Computed values

formula  symmetry  system  method  ²⁷Al C_Q [MHz]  nuclear quadrupole coupling asymmetry η  Voronoi atomic spin population ρ [electrons]  s-projected spin magnetization within the atom's PAW sphere [electrons]  PAW-sphere p spin population of the atom [electrons]  d contribution to the site's PAW-sphere spin magnetisation [electrons]
wurtzite AlN  P63mc  Mg on Al's site next to interstitial H, charge +1, spin 1/2, about Cs symmetry, nucleus: Al with 4 N at 1.87 to 1.91 Å, 1.91 Å from the atom with the most spin, mean of 2 alike  DFT-HSE06  5.54  0.50  -0.005  -0.003  -0.005  0.003